DFT (r2SCAN) predicts that Pr₁₂Re₅C₁₅ [P6̄2m] has a Pr 5d contribution to N(EF) in states per eV per Pr atom of 0.33, a Re 5d contribution to N(EF) in states per eV per Re atom of 0.22 and a C 2p contribution to N(EF) in states per eV per C atom of 0.077.